First-principles data

At the r2SCAN, against HSE06's band edges level, interstitial Ni in In2SnO5 (space group Pnma) shows a deepest defect transition level, from the nearer of the VBM and CBM of 1.07 eV.
At the DFT (r2SCAN) level, O$_{4}$RaTm$_{2}$ (space group Cmcm) shows a volume of 15.6 A^3/atom.
At the r2SCAN+rVV10 level, Mg2RhZn3 (space group R-3m) shows a ΔE$_{f}$ of -0.38 eV atom⁻¹.
According to RPBE, a (001) slab of C11b PdZr$_{2}$ has a RPBE ΔE$_{ads}$(*H) of -0.598 eV.
At the DFT (r2SCAN) level, a (01-11) slab of CdIn$_{2}$Pd$_{2}$ (space group P-3m1) (remark: on (01−11), S next to In, H to Pd) shows a r2SCAN activation energy for dissociation of adsorbed H$_{2}$S of 0.26 eV, a r2SCAN activation energy for H$_{2}$S dissociation from the gas phase of 0.00 eV and an energy of the H$_{2}$S dissociation transition state with the r2SCAN functional of 0.002 eV.
At the DFT (r2SCAN) level, Al$_{8}$Cr$_{4}$Dy (space group I4/mmm) (remark: 4f moments left out) shows a largest atom-resolved magnetic moment of 2.89 Bohr magnetons, a saturation magnetic polarisation J$_{s}$ of 0.00 T, an absolute value of the spin polarization at E$_{F}$ of 0.00 % and an energetic preference for ferromagnetism over the lowest-lying alternative ordering of -407 meV per magnetic atom.
At the DFT (r2SCAN) level, CoMn (space group Pm-3m) shows a largest atom-resolved magnetic moment of 3.02 Bohr magnetons, a saturation magnetic polarisation J$_{s}$ of 2.05 T, an absolute value of the spin polarization at E$_{F}$ of 85 % and an energetic preference for ferromagnetism over the lowest-lying alternative ordering of 48 meV per magnetic atom.
At the RPBE level, AlSiZr$_{4}$ (space group I422) shows a NH adsorption energy (RPBE) of -1.65 eV.
At the r2SCAN+rVV10 level, As$_{2}$In$_{2}$Sr (space group P6$_{3}$/mmc) shows a density of 5.52 g/cc, a formation energy with respect to competing phases of -61 meV atom⁻¹ and a crystal binding energy relative to isolated atoms of 3.47 eV atom⁻¹.
According to r2SCANh, rock-salt TiN (space group Fm-3m) has a density of 5.47 g/cc and a formation energy with respect to competing phases of -58 meV atom⁻¹. In the lab, it shows a density of 5.4 g/cm³ (cubic, 293 K).
At the DFT (r2SCAN) level, CeFeGe$_{3}$ (space group I4mm) shows a density of 7.40 g/cc, a formation energy with respect to competing phases of 18 meV atom⁻¹, a crystal binding energy relative to isolated atoms of 4.48 eV atom⁻¹ and a density of states at the Fermi energy of 0.50 per eV per atom.
According to r2SCANh, CaCu$_{2}$O$_{8}$V$_{2}$ (space group P2$_{1}$/c) has a ΔE$_{f}$ of -2.21 eV atom⁻¹.